First-principles data

Formula & Symmetry & Case & Theory & Remark & Result \\
\hline
the gas-phase dissociative ionization e⁻ + HfCl3(NHMe) → HfCl3⁺ + NHMe + 2 e⁻ & - & - & r2SCAN-D4//ωB97X-D3(BJ) & not checked against measurements & minimum energy thermochemically required for the reaction at 0 K 12.01 eV \\
amorphous InGaZnO4 & - & Zn atom (bonded to 4 O; to 5 O without the defect; 2.56 Å from the defect) at an O vacancy holding one H (charge -1; as H on metal; the missing O was bonded to 1 In and 3 Zn; nearest metals Zn at 1.7 Å, Zn at 1.9 Å, Zn at 2.6 Å, In at 3.1 Å and Ga at 3.3 Å) & r²SCAN & not checked against measurements; a learned potential made the glass; metals trap two of the electrons, and in HSE06 such forms are almost never as stable as charge +1; without the cell's charged background, about 0.2 eV higher per unit of positive charge; with the core hole its sign may differ & initial-state Zn 1s core-level binding energy shift relative to the Zn average in the defect-free film 0.34 eV; initial-state Zn 1s core-level shift (CLS) from the same atom's binding energy in the pristine structure 0.36 eV \\
Si(110) with a full top-site H termination (one H per top Si atom) after adsorbing 9.6 H per nm² & - & reaction H(g) → H(surface), in-plane supercell area: 1.25 nm2 & RPBE//r2SCAN+rVV10 & r2SCAN+rVV10 missed its lab check on metals; a rebuilt layer, which a real surface needn't reach & ΔE$_r$ averaged over coverage from 0 to this value -2.16 eV \\
gaseous NbF & - & name: niobium monofluoride & r2SCAN-D4//ωB97X-D3(BJ) & not checked against measurements; an electronic state is unsure & VIE 7.52 eV \\
interstitial H in amorphous In-Ga oxide (In:Ga = 1:2) & - & 180-atom sample no. 8, Fermi level at the conduction band minimum, against ½H2 & HSE06 (relaxed in HSE06) & a learned potential made the glass; not checked against measurements; includes a lasting rearrangement of the glass & ΔE$_f$ of OH adjacent to two trapped electrons at its lowest-energy site (q = -1) -0.18 eV \\
OH* dissociation into H* and O* on I-covered Ru(0001) (5.9 I atoms nm⁻²) & - & periodic surface cell of 1.02 square nanometres & harmonic transition-state theory on r2SCAN+rVV10//rev-vdW-DF2 & the same calculation in rev-vdW-DF2 missed its lab check on clean surfaces' barriers & log10 of the forward rate constant in s⁻¹ at 200 °C -0.1; log10 of the forward rate constant in s⁻¹ at 300 °C 2.1; log10 of the forward rate constant in s⁻¹ at 400 °C 3.6; 300 °C reverse rate constant per site at unit coverages, log10(k/s⁻¹) 0.1 \\
Ti3O & P312 & r2SCAN structure & HSE06 + Boltzmann transport with a constant relaxation time & the same calculation in r2SCAN missed its lab check on Hall coefficients for a constant mean free path; a component's sign depends on the scattering that is assumed & low-field Hall coefficient R$_0$ for H ∥ a at T = 295 K -2.63 ×10⁻¹⁰ m³/C; initial slope dρ_H/dB of the ordinary Hall resistivity at 295 K for B ∥ c (negative if electron-like) 0.344 ×10⁻¹⁰ m³/C; orientation-averaged normal Hall coefficient at 295 K (low field, negative for n-type conduction) -1.64 ×10⁻¹⁰ m³/C \\
HF adsorbed on the hydroxylated (1$\bar{1}$02) surface of α-Al$_2$O$_3$ carrying 4.1 terminal and 4.1 bridging OH per nm² & - & coverage 0.82 per nm², reacted: split into F (on Al) and H (on O), 1 F-H bond opened & r2SCAN+rVV10 & - & E$_{ads}$,nl (nonlocal dispersion part of the adsorption energy) -0.12 eV \\